Calculated properties

Within optB86b-vdW, the Al4 Co5 Ta1 (101) surface (#123) (8.2 Å film) is found to have an electronic DOS in a window of about ±0.2 eV centered on the Fermi energy of 0.867 states/eV per atom, a degree of spin polarisation around E_F of -14.91 % and a max. atomic spin moment m_s of 1.424 μB.
Within PBEsol, CrPt5 (P4/mmm) is found to have an electronic DOS in a window of about ±0.2 eV centered on the Fermi energy of 1.239 states/eV per atom, a degree of spin polarisation around E_F of 4.36 %, a Voigt–Reuss–Hill shear modulus of 99.10 GPa, a Hill Young's modulus E_H of 266.5 GPa, a C11 of 505.2 GPa and a C12 of 150.7 GPa.
the La1 Ru2 Sb2 (101) surface (#139) (8.2 Å film) was studied in r²SCAN, where its electronic DOS in a window of about ±0.2 eV centered on the Fermi energy equals 0.858 states/eV per atom.
A (110) film of Ca3Ga4Si2 (about 8 Å thick (on the ordered crystal's own axes)) was studied in PBEsol, where its electronic DOS in a window of about ±0.2 eV centered on the Fermi energy equals 0.519 states/eV per atom.
Within r²SCAN, a (010)-oriented film of C1 N1 (about 11 Å thick, with Si for the outermost C) is found to have an electronic DOS in a window of about ±0.2 eV centered on the Fermi energy of 0.189 states/eV per atom.
Within LDA, a (11-20)-oriented film of Ge2 Sn2 Sr1 (about 10 Å thick (on the ordered crystal's own axes), with Pb for the outermost Sn) is found to have an electronic DOS in a window of about ±0.2 eV centered on the Fermi energy of 0.545 states/eV per atom.
Within rev-vdW-DF2, a (100) film of BaCoNiP2 (about 8 Å thick) (remark: doubtful) is found to have an electronic DOS in a window of about ±0.2 eV centered on the Fermi energy of 0.618 states/eV per atom.
the In6 Mg5 Sr1 (010) surface (#65) (7.1 Å film) was studied in HSE06, where its electronic DOS in a window of about ±0.2 eV centered on the Fermi energy equals 0.475 states/eV per atom.
the Al6 Cu1 Ni1 Pt2 (010) surface (#8) (8.3 Å film) was studied in r²SCAN (remark: doubtful), where its electronic DOS in a window of about ±0.2 eV centered on the Fermi energy equals 0.359 states/eV per atom.
the Al2 Au2 Y1 (100) surface (#139) (8.2 Å film) was studied in r2SCAN+D3(BJ) (remark: doubtful), where its electronic DOS in a window of about ±0.2 eV centered on the Fermi energy equals 0.526 states/eV per atom.
the Pd2 Pt1 Te6 (10-10) surface (#148) (8.1 Å film) was studied in r²SCAN, where its electronic DOS in a window of about ±0.2 eV centered on the Fermi energy equals 0.502 states/eV per atom.
Within mBEEF, the Ag2 Al1 (010) surface (#8) (8.7 Å film) (remark: doubtful) is found to have an electronic DOS in a window of about ±0.2 eV centered on the Fermi energy of 0.304 states/eV per atom.
Within HSE06, the La1 Lu1 O2 (11-20) surface (#166) (5.1 Å film) is found to have an electronic DOS in a window of about ±0.2 eV centered on the Fermi energy of 0.332 states/eV per atom.
The (010) facet of iron thiochromite (FeCr2S4) (#12) (4.7 Å film) was studied in r²SCAN (remark: doubtful), where its electronic DOS in a window of about ±0.2 eV centered on the Fermi energy equals 0.280 states/eV per atom, its degree of spin polarisation around E_F equals -99.85 % and its max. atomic spin moment m_s equals 3.414 μB.
Ba1 Hg2 (#74) was studied in BEEF-vdW, where its electronic DOS in a window of about ±0.2 eV centered on the Fermi energy equals 0.716 states/eV per atom.
Within HSEsol+SOC, TiVMo2N4 (P3m1) is found to have an electronic DOS in a window of about ±0.2 eV centered on the Fermi energy of 0.360 states/eV per atom.
Within PBEsol, the Ni2 Pd1 Pt1 (11-20) surface (#160) (6.7 Å film) is found to have an electronic DOS in a window of about ±0.2 eV centered on the Fermi energy of 1.607 states/eV per atom, a degree of spin polarisation around E_F of -61.30 % and a max. atomic spin moment m_s of 0.876 μB.
Mn1 Ru4 V5 (#123) was studied in r²SCAN, where its electronic DOS in a window of about ±0.2 eV centered on the Fermi energy equals 1.268 states/eV per atom.
the Al6 Sc2 Y1 (10-10) surface (#191) (6.7 Å film) was studied in HSE12s (remark: doubtful), where its electronic DOS in a window of about ±0.2 eV centered on the Fermi energy equals 0.536 states/eV per atom.
Within vdW-DF2, the Au1 Br5 La4 (010) surface (#12) (8.1 Å film) is found to have an electronic DOS in a window of about ±0.2 eV centered on the Fermi energy of 0.741 states/eV per atom.
A freestanding sheet of S4 Sn1 Ta1 (#12) (1 layer) was studied in mBEEF, where its electronic DOS in a window of about ±0.2 eV centered on the Fermi energy equals 0.414 states/eV per atom.
Within r²SCAN, Fe4 Pt5 V1 (#123) is found to have an electronic DOS in a window of about ±0.2 eV centered on the Fermi energy of 0.639 states/eV per atom, a degree of spin polarisation around E_F of -28.27 % and a max. atomic spin moment m_s of 3.279 μB.
Within HSE06, AgSn2Bi (Cmcm) is found to have an electronic DOS in a window of about ±0.2 eV centered on the Fermi energy of 0.404 states/eV per atom.
Within PBEsol, the (11-20) surface of hexagonal perovskite RbCoCl3 (P63/mmc) (10.4 Å film) is found to have an electronic DOS in a window of about ±0.2 eV centered on the Fermi energy of 0.865 states/eV per atom, a degree of spin polarisation around E_F of -97.24 % and a max. atomic spin moment m_s of 2.481 μB.